Simulation summary

Calculations on Bi-site Sn in AuInBi (C2/m) (1 in 8) with r2SCAN meta-GGA yield a density of states N(E) averaged over approximately E_F ± 0.4 eV of 0.361 states/eV per atom.

Calculations on a neutral Al monovacancy in CoPtNi2Al4 (I4/mmm) (32-atom cell) with HSE06 hybrid DFT yield a density of states N(E) averaged over approximately E_F ± 0.4 eV of 0.203 states/eV per atom, a spin polarisation in the vicinity of the Fermi level of 22.39 %, a net spin magnetic moment per cell of 7.272 μ_B and a maximum site-projected spin moment of 1.583 μ_B.

With r2SCAN+D3(BJ)-ATM, we obtain for Hf2Zr2TaS10 (P-3m1) a density of states N(E) averaged over approximately E_F ± 0.4 eV of 0.202 states/eV per atom.

With r2SCAN meta-GGA, we obtain for neutral antisite Al on the Ti sublattice (next to 3 Al, 3 Ni, 5 Ru and 3 Ti) in Ti2Ru2NiAl (P3m1) (36-atom cell) a density of states N(E) averaged over approximately E_F ± 0.4 eV of 0.648 states/eV per atom.

With PBEsol+SOC, we obtain for Y3CTe (Cmcm) a density of states N(E) averaged over approximately E_F ± 0.4 eV of 0.784 states/eV per atom.

With vdW-DF3-opt2, we obtain for Ga substituting for Ge in Zr3CuAl3Ge2 (P-62m) (1 in 6) a density of states N(E) averaged over approximately E_F ± 0.4 eV of 0.392 states/eV per atom.

Calculations on a neutral Zr monovacancy in Zr4As3 (I-43d) (28-atom cell) with HLE17 yield a density of states N(E) averaged over approximately E_F ± 0.4 eV of 0.655 states/eV per atom.

Calculations on Ca3Au2AgIn3 (P31m) with r2SCAN+D3(BJ)+SOC yield a density of states N(E) averaged over approximately E_F ± 0.4 eV of 0.463 states/eV per atom.

With HISS, we obtain for Pd4BiP (Cm) a density of states N(E) averaged over approximately E_F ± 0.4 eV of 0.253 states/eV per atom.

Calculations on TiTaAlC (P-6m2) with r2SCAN+SOC yield a density of states N(E) averaged over approximately E_F ± 0.4 eV of 0.320 states/eV per atom.

Calculations on Mo7Ni (Im-3m) with HSE06 hybrid DFT yield a density of states N(E) averaged over approximately E_F ± 0.4 eV of 0.559 states/eV per atom.

With r2SCAN meta-GGA, we obtain for Pt substituting for Mn (4-fold site) in YMn7O12 (Im-3) (1 in 14) (remark: not the ground state) a density of states N(E) averaged over approximately E_F ± 0.4 eV of 0.160 states/eV per atom, a spin polarisation in the vicinity of the Fermi level of 98.92 %, a net spin magnetic moment per cell of 51 μ_B and a maximum site-projected spin moment of 3.933 μ_B.

With DFT (PBEsol), we obtain for a neutral H interstitial in BaMg4In8 (C2/m) (26-atom cell) a density of states N(E) averaged over approximately E_F ± 0.4 eV of 0.383 states/eV per atom.

With HSEsol, we obtain for neutral antisite Ni on the Ti sublattice in TiNi5Si (P4/mmm) (28-atom cell) a density of states N(E) averaged over approximately E_F ± 0.4 eV of 0.150 states/eV per atom, a spin polarisation in the vicinity of the Fermi level of -1.28 %, a net spin magnetic moment per cell of 2.006 μ_B and a maximum site-projected spin moment of 1.373 μ_B.

Calculations on VGe2 (I4/mmm) with DFT (PBEsol) yield a density of states N(E) averaged over approximately E_F ± 0.4 eV of 0.473 states/eV per atom.

Calculations on C-site N in MgZr3C2 (P63/mmc) (1 in 12) with MS1 yield a density of states N(E) averaged over approximately E_F ± 0.4 eV of 0.502 states/eV per atom.

Calculations on W4PtCuAl10 (I4/mmm) with SOGGA yield a density of states N(E) averaged over approximately E_F ± 0.4 eV of 0.351 states/eV per atom.

Calculations on SrPd4Al8 (C2/m) with r2SCAN+rVV10+SOC yield a density of states N(E) averaged over approximately E_F ± 0.4 eV of 0.268 states/eV per atom.

With r2SCAN meta-GGA, we obtain for Ti-site Na in L12 TiPd3 (Pm-3m) (25% Na) (remark: doubtful: the average over energy may be far from the value at the Fermi level itself, and can even change the other way) a density of states N(E) averaged over approximately E_F ± 0.4 eV of 0.652 states/eV per atom.

With HSE06 hybrid DFT, we obtain for Ca2Pt4Al3Si (P-4m2) a density of states N(E) averaged over approximately E_F ± 0.4 eV of 0.376 states/eV per atom.

With DFT-LDA, we obtain for Ag-site Pb in Ca2AgAl7 (P4mm) (1 in 4) a density of states N(E) averaged over approximately E_F ± 0.4 eV of 0.289 states/eV per atom.

With HSE06 hybrid DFT, we obtain for Sn-site Be in zeta′-Au5Sn (1 in 4) a density of states N(E) averaged over approximately E_F ± 0.4 eV of 0.231 states/eV per atom.

Calculations on a neutral O interstitial in ZnZr (Pm-3m) (32-atom cell) with r2SCAN meta-GGA yield a density of states N(E) averaged over approximately E_F ± 0.4 eV of 0.428 states/eV per atom.

Calculations on Ta4MoWO12 (C2/m) with r2SCAN+D3(BJ)-ATM yield a density of states N(E) averaged over approximately E_F ± 0.4 eV of 0.241 states/eV per atom, a spin polarisation in the vicinity of the Fermi level of 32.40 % and a maximum site-projected spin moment of 1.958 μ_B.